Within rev-vdW-DF2, arsenic replacing one silicon atom in the topmost atomic plane of the cobalt/silicon-terminated (100) surface of CoSi (remark: this method missed its lab check on pure metals) is found to have an energy of the impurity at this site relative to the same kind of site 4.4 Å deep (negative means more stable here) of -1.49 eV. Ni_Ag at the (111) intrinsic stacking fault in Ag (#225) was studied in r²SCAN (remark: not checked against measurements), where its ΔE_seg (site adjacent to the fault plane, nearest position, negative = segregation favored) equals 0.029 eV and its E_seg at the most stable site near the fault, negative for binding equals 0.000 eV.